With r2SCAN+rVV10, we obtain for EtOH adsorbed on α-cristobalite SiO2(101) with 2.4 OSiMe3 and 2.4 OH per nm² (adsorbed without dissociation, 0.61/nm²) (remark: one of several forms of this termination) a deformation energy of the substrate of 0.14 eV, an adsorbate distortion energy of 0.02 eV, an interaction energy between the deformed adsorbate and the deformed surface of -0.97 eV and an adsorption energy contribution from nonlocal vdW correlation of -0.29 eV.
With r2SCAN+rVV10, we obtain for iPrOH adsorbed on bare Si(100), with buckled dimers (p(2×2)) (adsorbed without dissociation, 0.85/nm²) a deformation energy of the substrate of 0.18 eV, an adsorbate distortion energy of 0.14 eV, an interaction energy between the deformed adsorbate and the deformed surface of -1.73 eV and an adsorption energy contribution from nonlocal vdW correlation of -0.29 eV.
With r2SCAN+rVV10, we obtain for SiCl₃ bound to hydroxylated α-Al₂O₃(0001), areal density of bridging OH 15.3/nm² (adsorbed without dissociation, 0.73/nm²) (remark: a bond of the surface opens) a deformation energy of the substrate of 1.39 eV, an adsorbate distortion energy of 1.26 eV, an interaction energy between the deformed adsorbate and the deformed surface of -3.64 eV, an adsorption energy contribution from nonlocal vdW correlation of -0.38 eV, an adsorption-induced change in zero-point energy of 0.02 eV and a highest harmonic wavenumber of the adsorbate of 625 cm^-1.